r2SCAN meta-GGA run on Ta2FeGa3 [P63/mmc] finished: nearest neighbours (Fe–Ga) = 2.48 Å, nearest neighbours (Ta–Ga) = 2.90 Å
r2SCAN+rVV10 run on CsKNbSeS2 [P-1, triclinic] finished: volume = 33.0 Å³/atom
r2SCAN meta-GGA run on Mg-In-Al compound Mg4In7Al [P-3m1, trigonal] finished: interband ε2 (3 eV) = 6.5, interband ε2 (5 eV) = 1.1
r2SCAN+rVV10 shifted to the HSE06 gap run on CsYPuBr6 [P-31c] finished: refractive index at 589 nm (across c) = 1.24, refractive index at 589 nm (along c) = 1.77
r2SCAN meta-GGA run on BaHf2CuP4 [Cmcm] finished: field gradient Vzz (Ba) = -3.80 ×10²¹ V/m², field gradient's asymmetry (Ba) = 0.48, quadrupole coupling size (Ba) = 21.7 MHz, highest NQR line (Ba) = 11.2 MHz, field gradient Vzz (Hf) = 2.35 ×10²¹ V/m², field gradient's asymmetry (Hf) = 0.39
r2SCAN meta-GGA run on Na3RhTi2S6 [C2/m] finished: electron effective mass = 2.90 m_e
r2SCAN meta-GGA run on Nb-Pd-Pt compound NbPdPt [Pmmm, orthorhombic] finished: states at the Fermi level = 0.58 per eV per atom
r2SCAN meta-GGA run on cesium strontium neptunium oxide (Cs4SrNp3O12) [Im-3m, cubic] finished: magnetic moment = 0.00 μB/atom
r2SCAN meta-GGA run on zinc indium fluoride (ZnIn2F4) [P2_1/m, monoclinic] finished: r2SCAN gap without the coupling = 1.06 eV
r2SCAN+rVV10 run on vanadium tungsten selenide (VWSe4) [P-6m2, hexagonal] finished: bulk over shear modulus = 1.53, longitudinal sound speed = 3.46 km/s, transverse sound speed = 2.04 km/s, mean sound speed = 2.26 km/s, Debye temperature = 246 K, minimum lattice thermal conductivity = 0.56 W/(m K)
r2SCAN meta-GGA run on silver copper indium fluoride (AgCu2InF8) [I-4, tetragonal] finished: energy above hull = 87 meV/atom, cohesive energy = 3.64 eV/atom, density = 5.55 g/cm³
r2SCAN meta-GGA run on ZrF4 (zirconium tetrafluoride) [I4_1/amd, tetragonal] finished: formation energy = -4.00 eV/atom [lab value: ZrF4 (C2/c): formation enthalpy = -445 kcal/mol (single crystal, 298 K)]
r2SCAN shifted to the HSE06 gap run on In3GaN4 [Cm] finished: refractive index at 589 nm (along b) = 2.51, refractive index at 589 nm (at 13° from c) = 2.56, refractive index at 589 nm (at 41° from a) = 2.60
r2SCAN meta-GGA run on gadolinium copper tungsten oxide (GdCuW2O8) [P-1, triclinic] finished: electron density of states mass = 5.5 m_e, effective density of conduction states at 300 K = 3.2e+20 per cm³, distance to the next conduction band of its spin = 0.26 eV, distance to the conduction bottom of the other spin = 0.01 eV, hole mass = 15 m_e, hole density of states mass = 13 m_e
r2SCAN+rVV10 run on Cd(NO3)2·4H2O [Fdd2, orthorhombic] finished: formation energy = -0.89 eV/atom [lab value: formation enthalpy = -1650 kJ/mol for Cd(NO3)2(H2O)4 (298 K)]
r2SCAN+rVV10 run on GdI2 (gadolinium diiodide) [P6_3/mmc, hexagonal] finished: electron effective mass = 43.00 m_e
r2SCAN meta-GGA run on BaPb2BrF5 [P4/nmm, tetragonal] finished: electron density of states mass = 0.51 m_e, effective density of conduction states at 300 K = 9e+18 per cm³, distance to the next conduction band = 0.90 eV, hole mass = 2.2 m_e, hole density of states mass = 4.7 m_e, effective density of valence states at 300 K = 2.6e+20 per cm³
r2SCAN meta-GGA run on Zr-Mn compound Zr3Mn2 [C2/c, monoclinic] finished: nearest neighbours (Mn–Mn) = 2.58 Å, nearest neighbours (Zr–Mn) = 2.79 Å
r2SCAN+SOC run on C13H12Cl2O6Zn [P-1, triclinic] finished: valence spin splitting = 0.00 meV, valence spin splitting coefficient α = 0.00 eV Å, conduction spin splitting = 0.00 meV, conduction spin splitting coefficient α = 0.00 eV Å
r2SCAN+rVV10 run on C13H8ClNO4 [Cc, monoclinic] finished: quadrupole coupling size (Cl) = 69.6 MHz, highest NQR line (Cl) = 34.9 MHz
r2SCAN meta-GGA run on Y-Zr-Co compound YZrCo4 [F-43m, cubic] finished: unscreened plasma energy of free electrons = 3.35 eV, lowest plasmon = 14.75 eV, sunlight absorbed by an opaque piece = 38 %, daylight through a 10 nm film = 14 %, mean interband ε2 from 800 to 2500 nm = 44
r2SCAN+U run on NiCrO(PO4) [C2/c, monoclinic] finished: site moments (Ni) = -1.69 μB, site moments (Cr) = 2.44 μB
r2SCAN meta-GGA run on Mg-Pt-Au compound Mg4PtAu [P4/mmm, tetragonal] finished: nearest neighbours (Mg–Pt) = 2.70 Å, nearest neighbours (Mg–Au) = 2.77 Å
r2SCAN meta-GGA run on carobbiite (potassium fluoride) finished: mean Bader charge (K) = 0.87 e, mean Bader charge (F) = -0.87 e